Simulation summary

1. spinel HgAl$_{2}$S$_{4}$, interstitial H (H$_\text{i}$): a hydrogen-like model (on r2SCAN's band mass) defect's donor level by HSE06, below the conduction-band bottom 0.01 eV, defect's deepest level by HSE06, from the nearer band edge 0.01 eV
2. monoclinic ZnAl$_{2}$S$_{4}$ [P2$_{1}$], P replacing S (P$_\text{S}$): the study of a defect in HSE06 (on r2SCAN's structures) defect's donor level by HSE06, below the conduction-band bottom 3.78 eV, defect's acceptor level by HSE06, above the valence-band top 0.52 eV, defect's deepest level by HSE06, from the nearer band edge 0.52 eV
3. monoclinic ordered Rb$_{0.25}$K$_{0.75}$Se [C2], interstitial H (H$_\text{i}$): the study of a defect in HSE06 (on r2SCAN+rVV10's structures) defect's donor level by HSE06, below the conduction-band bottom 1.62 eV, defect's acceptor level by HSE06, above the valence-band top 0.90 eV, defect's deepest level by HSE06, from the nearer band edge 0.90 eV
4. rhombohedral LiMgH$_{3}$ [R3c], Ca replacing Li (Ca$_\text{Li}$): the study of a defect in HSE06 (on r2SCAN's structures) defect's donor level by HSE06, below the conduction-band bottom 0.34 eV, defect's deepest level by HSE06, from the nearer band edge 0.34 eV
5. TlAsSe2 [P1], H interstitial: the study of a defect in HSE06 (on r2SCAN's structures) defect's donor level by HSE06, below the conduction-band bottom 0.94 eV, defect's acceptor level by HSE06, above the valence-band top 0.92 eV, defect's deepest level by HSE06, from the nearer band edge 0.92 eV
6. tetragonal LuAgTe$_{2}$ [P$\bar{4}$2$_{1}$m], interstitial H (H$_\text{i}$): the study of a defect in HSE06 (on r2SCAN+rVV10's structures) defect's donor level by HSE06, below the conduction-band bottom 0.74 eV, defect's acceptor level by HSE06, above the valence-band top 0.68 eV, defect's deepest level by HSE06, from the nearer band edge 0.68 eV
7. rhombohedral Hf$_{6}$CCl$_{12}$ [R$\bar{3}$], interstitial H (H$_\text{i}$): HSE06 hybrid DFT defect's donor level by HSE06, below the conduction-band bottom 1.11 eV
8. trigonal ZnHTe [P3m1], interstitial H (H$_\text{i}$): the study of a defect in HSE06 (on r2SCAN's structures) defect's donor level by HSE06, below the conduction-band bottom 0.69 eV, defect's acceptor level by HSE06, above the valence-band top 1.41 eV, defect's deepest level by HSE06, from the nearer band edge 0.69 eV
9. orthorhombic PbCuBr$_{3}$ [Cmcm], interstitial H (H$_\text{i}$): the study of a defect in HSE06 (on r2SCAN+rVV10's structures) defect's donor level by HSE06, below the conduction-band bottom 1.16 eV, defect's acceptor level by HSE06, above the valence-band top 1.51 eV, defect's deepest level by HSE06, from the nearer band edge 1.16 eV
10. tetragonal LiAgI$_{2}$ [I4$_{1}$/amd], interstitial H (H$_\text{i}$): the study of a defect in HSE06 (on r2SCAN+rVV10's structures) defect's donor level by HSE06, below the conduction-band bottom 1.36 eV, defect's acceptor level by HSE06, above the valence-band top 1.04 eV, defect's deepest level by HSE06, from the nearer band edge 1.04 eV